Computed values

Crystal & Case & Functional & Remark & Stiffness matrix element C44 [GPa] & Stiffness matrix element C55 [GPa] & Stiffness matrix element C66 [GPa] \\
\hline
ZrO$_{2}$ (polar orthorhombic, No. 29) doped with Si and Ce on 6.25% and 6.25% of the cation sites respectively & fully relaxed, one Zr$_{28}$Si$_{2}$Ce$_{2}$O$_{64}$ special quasirandom structure (SQS), single-domain, x_1 along the long axis and x_3 along P, with P referenced to fluorite & r2SCAN+rVV10 & not checked against measurements & 73 & 64 & 96 \\
HfO$_{2}$ (polar orthorhombic, No. 29) doped with Y on 12.5% of cation sites and F on 6.25% of anion sites & fully relaxed, one Hf$_{28}$Y$_{4}$O$_{60}$F$_{4}$ special quasirandom structure (SQS), single-domain, x_1 along the long axis and x_3 along P, with P referenced to fluorite & LDA & not checked against measurements & 87 & 92 & 126 \\
polar orthorhombic (space group No. 29) ZrO$_{2}$ co-substituted with La (6.25% of cation sites) and Gd (6.25% of cation sites) plus compensating O-site vacancies (3.12% of O sites) & fully relaxed, one Zr$_{28}$La$_{2}$Gd$_{2}$O$_{62}$ special quasirandom structure (SQS), single-domain, x_1 along the long axis and x_3 along P, with P referenced to fluorite & r2SCAN+rVV10 & not checked against measurements; the polar phase is strongly distorted & 54 & 52 & 72 \\
ZrO$_{2}$ (polar orthorhombic, No. 29) doped with Ca and W on 6.25% and 6.25% of the cation sites respectively & fully relaxed, one Zr$_{28}$Ca$_{2}$W$_{2}$O$_{64}$ special quasirandom structure (SQS), single-domain, x_1 along the long axis and x_3 along P, with P referenced to fluorite & r2SCAN+rVV10 & not checked against measurements & 82 & 80 & 115 \\